Calculated properties

Within r2SCAN+rVV10, an O atom (in OH; bonded to H, and to Ir of the surface) of reacted acetic acid (split into C2H3O (on Ir and O) and OH (on Ir)) on Ir(111), with a quarter layer of O in fcc hollows (2×2) (coverage 0.98 per nm²) (remark: other products may be lower) is found to have a bond distance R(O–H) of 0.97 Å, an O–Ir bond length to the surface of 1.98 Å and a vertical offset Δz from the highest non-H atom of the pre-adsorption surface of 0.8 Å. Within r2SCAN+rVV10, an O atom (bonded to 2 H, and to Ru of the surface) of intact adsorbed H2O on clean Ru(0001) (coverage 0.99 per nm²) is found to have a bond distance R(O–H) of 0.97 Å, an O–Ru bond length to the surface of 2.26 Å and a vertical offset Δz from the highest non-H atom of the pre-adsorption surface of 2.3 Å. An O atom (in C4H10O3P; bonded to H and P) of reacted BuPO3H2 (split into C4H10O3P (on Si) and H (on O)) on surface of dried amorphous SiO2, with exposed Si atoms under strain and 1.4 free OH per square nanometre (coverage 0.69 per nm²) was studied in r2SCAN+rVV10 (remark: one small patch, and a learned potential made the glass; the surface is metastable, as it has a lower form; other products may be lower), where its bond distance R(O–H) equals 0.97 Å, its bond distance R(O–P) equals 1.59 Å and its vertical offset Δz from the highest non-H atom of the pre-adsorption surface equals 1.6 Å. A surface O atom (bonded to H and 2 Ti; level with the adsorbate-free surface's top heavy atom) beside reacted hexafluoroacetylacetone (enol) (split into C5HF6O2 (on Ti) and H (on O)) on bare, unpassivated (101) surface of the anatase polymorph of TiO2 (coverage 0.86 per nm²) was studied in r2SCAN+rVV10 (remark: other products may be lower), where its bond distance R(O–H) equals 0.97 Å, its length of the shortest oxygen–titanium bond equals 1.97 Å and its d_max(O–Ti) equals 2.09 Å. Within r2SCAN+rVV10, an O atom (in OH; bonded to H, and to Ta of the surface; donating an H bond to O; one of 2 alike) of reacted H2O2 (split into 2 × OH (on Ta)) on distorted cubic TaN(100) without adsorbates (coverage 0.65 per nm²) (remark: the thin slab distorts; the surface is metastable, as it has a lower form; other products may be lower) is found to have a bond distance R(O–H) of 0.97 Å, an O–Ta bond length to the surface of 1.91 Å, a H-to-acceptor separation in the H bond donated to oxygen of 1.97 Å and a vertical offset Δz from the highest non-H atom of the pre-adsorption surface of 1.5 Å. A surface O atom (bonded to H and 2 Hf, and to Hf of the adsorbate; donating an H bond to O; 0.9 Å below the adsorbate-free surface's top heavy atom) beside the adsorbed product of the step N-H* + Hf(NMe2)4 → N-Hf(NMe2)3* + HNMe2 on HfO2(001) (monoclinic, aminated, 3.8 bridging NH2 + 3.8 bridging OH per nm²) (coverage 0.95 per nm²) was studied in r2SCAN+rVV10 (remark: the surface is metastable, as it has a lower form; the product may have lower forms), where its bond distance R(O–H) equals 0.98 Å, its length of the shortest oxygen–hafnium bond equals 2.19 Å, its d_max(O–Hf) equals 2.20 Å, its O(surface)-Hf(adsorbate) bond distance equals 2.50 Å and its H-to-acceptor separation in the H bond donated to oxygen equals 1.79 Å. An O atom (bonded to H and C, and to Si of the surface) of intact adsorbed MeOH on pristine (010) facet of Pnma NiSi (smallest lattice constant b) (coverage 0.89 per nm²) was studied in r2SCAN+rVV10 (remark: the thin slab distorts; the surface is metastable, as it has a lower form), where its bond distance R(O–H) equals 1.01 Å, its bond distance R(O–C) equals 1.46 Å, its O–Si bond length to the surface equals 1.86 Å and its vertical offset Δz from the highest non-H atom of the pre-adsorption surface equals 1.6 Å. Within r2SCAN+rVV10, a surface O atom (bonded to H and Si, and to Ga of the adsorbate; donating an H bond to O; level with the adsorbate-free surface's top heavy atom) beside intact adsorbed GaMe3 on Si(100)-(2×1):H,OH with one of each on every dimer and all OH along the same edge of the row (coverage 0.85 per nm²) is found to have a bond distance R(O–H) of 0.97 Å, a bond distance R(O–Si) of 1.70 Å, an O(surface)-Ga(adsorbate) bond distance of 2.15 Å and a H-to-acceptor separation in the H bond donated to oxygen of 2.12 Å. An O atom (bonded to H and C; donating an H bond to O) of intact adsorbed CF3COOH on Mo(110) with one threefold-site O atom per two top-layer Mo atoms (2×1 periodicity) (coverage 0.89 per nm²) was studied in r2SCAN+rVV10 (remark: at best metastable, as a reacted form is lower), where its bond distance R(O–H) equals 1.09 Å, its bond distance R(O–C) equals 1.27 Å, its H-to-acceptor separation in the H bond donated to oxygen equals 1.38 Å and its vertical offset Δz from the highest non-H atom of the pre-adsorption surface equals 2.3 Å. Within r2SCAN+rVV10, a surface O atom (bonded to H and 5 Mg; donating an H bond to Br; 0.1 Å above the adsorbate-free surface's top heavy atom) beside reacted HBr (split into Br (on Mg) and H (on O)) on bare MgO(100) (coverage 0.71 per nm²) (remark: other products may be lower) is found to have a bond distance R(O–H) of 1.01 Å, a length of the shortest oxygen–magnesium bond of 2.10 Å, a d_max(O–Mg) of 2.33 Å and a H-to-acceptor separation in the H bond donated to bromine of 2.06 Å. A surface O atom (bonded to H and 3 Al; 0.1 Å below the adsorbate-free surface's top heavy atom) beside reacted H2Se (split into HSe (on Al) and H (on O)) on bare α-Al2O3 (0001) substrate (coverage 0.73 per nm²) was studied in r2SCAN+rVV10 (remark: other products may be lower), where its bond distance R(O–H) equals 0.97 Å, its length of the shortest oxygen–aluminum bond equals 1.89 Å and its d_max(O–Al) equals 2.07 Å. An O atom (bonded to H and C, and to Cu of the surface) of intact adsorbed iPrOH on clean Cu(111) (coverage 1.14 per nm²) was studied in r2SCAN+rVV10, where its bond distance R(O–H) equals 0.97 Å, its bond distance R(O–C) equals 1.46 Å, its O–Cu bond length to the surface equals 2.18 Å and its vertical offset Δz from the highest non-H atom of the pre-adsorption surface equals 2.3 Å. Within r2SCAN+rVV10, a surface O atom (bonded to H and Zn, and to Sn of the adsorbate; donating an H bond to O; 0.5 Å above the adsorbate-free surface's top heavy atom) beside the adsorbed product of the step O-H* + Sn(NMe2)4 → O-Sn(NMe2)3* + HNMe2 on (0001)-oriented wurtzite-phase ZnO, surface-hydroxylated to 5.6 bridging OH groups/nm² (coverage 0.92 per nm²) (remark: the slab has an unscreened polarization field; the product may have lower forms) is found to have a bond distance R(O–H) of 0.98 Å, a bond distance R(O–Zn) of 2.01 Å, an O(surface)-Sn(adsorbate) bond distance of 2.05 Å and a H-to-acceptor separation in the H bond donated to oxygen of 1.78 Å. An O atom (bonded to H and C, and to Ti of the surface) of intact adsorbed EtCOOH on bare C54-TiSi2(001) (coverage 0.64 per nm²) was studied in r2SCAN+rVV10 (remark: the thin slab distorts; the surface is metastable, as it has a lower form; a bond of the surface opens), where its bond distance R(O–H) equals 0.97 Å, its bond distance R(O–C) equals 1.48 Å, its O–Ti bond length to the surface equals 2.14 Å and its vertical offset Δz from the highest non-H atom of the pre-adsorption surface equals 1.9 Å. Within r2SCAN+rVV10, an O atom (bonded to H and C) of intact adsorbed HCOOH on clean Rh(111) (coverage 1.01 per nm²) (remark: at best metastable, as a reacted form is lower) is found to have a bond distance R(O–H) of 1.01 Å, a bond distance R(O–C) of 1.30 Å and a vertical offset Δz from the highest non-H atom of the pre-adsorption surface of 3.0 Å. A surface O atom (bonded to H and 3 In; 0.1 Å above the adsorbate-free surface's top heavy atom) beside reacted EtSH (split into C2H5S (on In) and H (on O)) on clean In2O3(111) (bixbyite, space group Ia-3) (coverage 0.56 per nm²) was studied in r2SCAN+rVV10 (remark: other products may be lower), where its bond distance R(O–H) equals 0.96 Å, its length of the shortest oxygen–indium bond equals 2.28 Å and its d_max(O–In) equals 2.33 Å. A surface O atom (bonded to H and Al; accepting an H bond from O, donating an H bond to Cl; level with the adsorbate-free surface's top heavy atom) beside intact adsorbed HfCl4 on OH-terminated AlN(0001) with H2O replacing OH on one in four of the top Al atoms (coverage 1.00 per nm²) was studied in r2SCAN+rVV10 (remark: the slab has an unscreened polarization field; the surface is metastable, as it has a lower form; at best metastable, as a reacted form is lower; a bond of the surface opens), where its bond distance R(O–H) equals 0.97 Å, its bond distance R(O–Al) equals 1.75 Å, its hydrogen-bond distance to the H of the donor O–H group equals 1.51 Å and its H-to-acceptor separation in the H bond donated to chlorine equals 2.32 Å. An O atom (bonded to H and C; donating an H bond to O) of intact adsorbed hexafluoroacetylacetone (enol) on bare CoSi2(111) slab whose topmost trilayer is Si–Co–Si (coverage 0.91 per nm²) was studied in r2SCAN+rVV10, where its bond distance R(O–H) equals 0.97 Å, its bond distance R(O–C) equals 1.40 Å, its H-to-acceptor separation in the H bond donated to oxygen equals 1.90 Å and its vertical offset Δz from the highest non-H atom of the pre-adsorption surface equals 2.1 Å. An O atom (bonded to H and C, and to Ga of the surface) of intact adsorbed EtOH on bare GaAs (110) substrate (coverage 0.74 per nm²) was studied in r2SCAN+rVV10, where its bond distance R(O–H) equals 0.98 Å, its bond distance R(O–C) equals 1.45 Å, its O–Ga bond length to the surface equals 2.08 Å and its vertical offset Δz from the highest non-H atom of the pre-adsorption surface equals 1.0 Å. Within r2SCAN+rVV10, an O atom (bonded to H and C; O-C 1.43 Å) of gaseous ethylene glycol (isolated molecule) is found to have a bond distance R(O–H) of 0.96 Å.